DFT results

formula  case  method  remark  result
O vacancy with added F near the interface of orthorhombic Hf0.5Zr0.5O2(100) on amorphous SiO2  offset 0.7 Å from interface no. 1 toward the interior of the orthorhombic Hf₀.₅Zr₀.₅O₂  HSE06  one site in one model; this method missed its lab check  Fermi-contact term A_iso for Zr-91, atom of highest spin density, q = 0 106.3 MHz
an O vacancy near the interface of amorphous ZrO2 on amorphous Al2O3  1.8 Å into the amorphous ZrO2 from interface 1, at a site bonded to 4 Zr  HSE06  one site in one model; this method missed its lab check  Fermi-contact term A_iso for Zr-91, atom of highest spin density, q = +1 -52.9 MHz